r2SCAN molecular dynamics predicts that the aluminum recoil atom in Al₂O₃ (corundum lattice, 190-atom box at 0 K, 42.8 eV transferred to an atom with 6 bonds to O, knock-on direction roughly 3° from [0001], 46° from heading straight at a bonded atom, Al atom 2.6 Å ahead lying 0.1 Å off the initial line of flight, single simulation) (remark: an atom ends near the limit at which its site counts as vacant) has a final N_vac(Al) of 1 and a final N_vac(O) of 0.00.